Q: What does r²SCAN give for rhombohedral InGaZnO4 (space group R3m, #160) (under biaxial strain of -1% in the (11-20) plane)?
A: The volume is 12 Å³ per atom.

Q: What does r²SCAN give for trigonal CsRb2At3 (space group P-3m1, #164) (remark: without LO-TO splitting)?
A: The highest zone-center phonon frequency is 81 cm⁻¹.